DFT results

Gd/F co-substituted tetragonal ZrO2 of space group P42/nmc, with Gd on 12.5% of cation sites and F on 6.25% of anion sites (stress-free, Zr28Gd4O60F4 SQS supercell, one configuration) was studied in DFT-LDA (remark: the same calculation in r2SCAN+rVV10 missed its lab check), where its average low-frequency dielectric constant at constant strain equals 36.3, its smallest eigenvalue of the static εr tensor at zero strain change equals 23.7, its intermediate principal value of the clamped static dielectric tensor equals 40.1 and its ε_max^S (static, largest principal value) equals 45.0. Within LAK ΔSCF on r²SCAN geometries, an O atom (neighbours Zn at 1.99 Å (which has 4 O), In at 2.15 Å (4 O), In at 2.18 Å (5 O), In at 2.34 Å (6 O); 1.94 Å from the defect) at an O vacancy (charge +2; the missing O was bonded to 2 In and 2 Zn; nearest metals Zn at 2.0 Å, In at 2.2 Å, In at 2.5 Å, Zn at 2.6 Å and Ga at 3.1 Å) in amorphous form of InGaZnO4 (remark: not checked against measurements; a learned potential made the glass; includes a lasting rearrangement of the glass; without the cell's charged background, about 0.2 eV higher per unit of positive charge) is found to have an oxygen 1s core-level binding energy minus its mean value in the film without defects of 0.34 eV. vacancy-compensated In-doped Pca2₁ Hf0.5Zr0.5O2, In on 12.5% of cation sites and vacancies on 3.12% of O sites (stress-free, single Hf14Zr14In4O62 special quasirandom structure, collective polarization reversal through the nonpolar tetragonal intermediate) was studied in DFT-LDA (remark: the same calculation in r2SCAN+rVV10 missed its lab check; the tetragonal structure is distorted; real films switch at far lower fields), where its intrinsic coercive field from the maximum slope of the switching path, forward equals 6.9 MV/cm and its backward-switching intrinsic Ec, from the steepest gradient of the energy–polarization path equals 7.0 MV/cm. the reaction ZrHF(g) + e⁻ → ZrH⁺(g) + F⁻(g) + e⁻ was studied in ωB97M-V//ωB97X-D3(BJ) (remark: not checked against measurements), where its Eth (thermochemical, 0 K) equals 9.88 eV. the CH3C adlayer on the Si-terminated HfSi(210) surface (b < c < a) (in-plane cell area 1.07 nm²) was studied in r²SCAN+rVV10//rev-vdW-DF2 (remark: not checked against measurements), where its E_f per adsorbate at 8.4 nm⁻² (average, referenced to CH4(g) and H2(g)) equals 2.28 eV, its E_f per adsorbate at 9.4 nm⁻² (average, referenced to CH4(g) and H2(g)) equals 2.47 eV, its E_f per adsorbate at 10.3 nm⁻² (average, referenced to CH4(g) and H2(g)) equals 2.66 eV and its E_f per adsorbate at 11.2 nm⁻² (average, referenced to CH4(g) and H2(g)) equals 2.82 eV. wurtzite GaN with Lu on 8.33% of the cation sites ((0001) film at -2% biaxial strain, one quasi-random Ga44Lu4N48 cell, uniform polarization reversal through the layered hexagonal structure) was studied in r²SCAN+rVV10 (remark: not checked against measurements), where its transition-state energy for polarization switching, relative to the initial polar state equals 614.2 meV per formula unit, its end-point energy difference of the switching path (final minus initial) at fixed dopant arrangement equals 0.1 meV per formula unit and its c-axis spontaneous polarization, half the polarization change on switching equals 137.5 μC/cm². A Si atom (bonded to 2 N and 2 C) of intact adsorbed SiMe2(NMe2)2 on bare C54-TiSi2(001) (coverage 0.64 per nm²) was studied in r²SCAN+rVV10 (remark: the thin slab distorts; the surface is metastable, as it has a lower form), where its smallest bonded Si–N distance equals 1.73 Å, its longest Si–N bond length equals 1.82 Å, its smallest bonded Si–C distance equals 1.86 Å, its longest Si–C bond length equals 1.88 Å and its perpendicular height above the outermost heavy atom of the adsorbate-free substrate equals 3.6 Å. the reactant complex of the gas-phase ligand exchange Rh(CH2CHCHCH2)Cp + AlH3 → RhH(CH2CHCHCH2) + AlH2Cp (multiplicity: singlet) was studied in PW6B95-D3(BJ)//ωB97X-D3(BJ) (remark: not checked against measurements), where its ΔH(298 K) relative to separated reactants equals -95.3 kJ/mol. electron-impact ion-pair formation of Ba⁺ and Br⁻ from gas-phase BaBr was studied in r²SCAN-D4//ωB97X-D3(BJ) (remark: not checked against measurements), where its Eth (thermochemical, 0 K) equals 6.05 eV. Within r²SCAN on HSE06 geometries, the B(Si) defect in sinoite (N2OSi2) (charge 0, spin 1/2, about C1 symmetry, nucleus: B with 1 O at 1.45 Å and 3 N at 1.56 to 1.70 Å, part of the defect, 1.7 Å from the atom with the most spin) is found to have a boron-11 quadrupole coupling constant (QCC) of 1.21 MHz and a net spin within the atom's Voronoi cell of -0.016 electrons. CN(ads) on Pt(111) was studied in rev-vdW-DF2, where its sum of net atomic Bader charges over the adsorbate equals -0.43 e, its ΔΦ upon adsorption (1 adsorbate per 1.29 nm²) equals 0.21 eV and its harmonic ν_max of the adsorbate equals 1688 cm-1. a symmetric [1-10] tilt grain boundary on the (112) plane of C11b MoSi2 containing Ni in place of Mo (solute coverage 1.22 atoms/nm²) was studied in RPBE (remark: not checked against measurements), where its segregation energy at the most favourable site relative to the corresponding bulk MoSi2 site, negative if bound equals -0.56 eV.